[PBEsol] rhombohedral CdBaSeTe (R3m, #160): me* = 0.13 m_e
[PBEsol] tetragonal PdSr₂H₄ (I4/mmm, #139): formation energy from the elements = -0.58 eV atom⁻¹
[HSE06] CoPtNi2Si4 (I4mm), +2.4% biaxial strain in the (001) plane: N(E) within ~0.2 eV of EF = 0.201 states/eV per atom, E(ε) − E(0) = 12.16 meV/atom, mean in-plane stress (negative in compression) = 6.597 GPa
[mBEEF] tetragonal PtLuC₂ (P4/nmm, #129), in the LuNiC₂ lattice: N(E) within ~0.2 eV of EF = 0.181 states/eV per atom